SevenNet-l3i5 (machine-learned potential) run on Co3Ni5Si4 in P3m1 finished: formation energy = -0.50 eV per atom
MACE-MPA-0 (machine-learned potential) run on K4NiPdS4 in C2/m finished: formation energy = -0.90 eV per atom
HSE06 run on Zr2NiPt in Pmc2_1 finished: formation energy = -0.84 eV per atom
r2SCAN-L run on Pt2Ni in Immm, moments aligned ferromagnetically (remark: doubtful: it includes the strain energy of another functional's geometry) finished: formation energy = -0.04 eV per atom
GAM run on Co2Al3 in P-3m1 finished: formation energy = -0.07 eV per atom
WC run on Cs4CdBi2Cl12 in R-3m (remark: doubtful: it includes the strain energy of another functional's geometry) finished: formation energy = -1.53 eV per atom
PBEsol run on Sc4NiPt2Cu in R-3m finished: formation energy = -0.83 eV per atom
optB88-vdW run on CrNiCo4Al2 in R-3m (remark: doubtful: it includes the strain energy of another functional's geometry) finished: formation energy = -0.24 eV per atom
vdW-DF run on C6H4F8N2O6 in P-1 (remark: doubtful: it includes the strain energy of another functional's geometry) finished: formation energy = -0.76 eV per atom
rev-vdW-DF2 run on Ge3TeSSe4 in P3m1 finished: formation energy = -0.12 eV per atom
PET-OMat-S (machine-learned potential) run on TiSn2S4Se2 in P-3m1 (remark: doubtful: it includes the strain energy of another functional's geometry) finished: formation energy = -0.61 eV per atom
AM05 run on CsTaF6 in R-3m (remark: doubtful: it includes the strain energy of another functional's geometry) finished: formation energy = -3.26 eV per atom
vdW-DF3-opt2 run on La2TaPt4Si3 in P-4m2 finished: formation energy = -0.98 eV per atom
MS-PBEl run on Tl3SbF6 in R3 (remark: doubtful: it includes the strain energy of another functional's geometry) finished: formation energy = -1.87 eV per atom
PBEsol run on Al4B2P5Sb in P3m1 finished: formation energy = -0.13 eV per atom
HSE06 run on Pt2Ni2GeSi in P4mm finished: formation energy = -0.64 eV per atom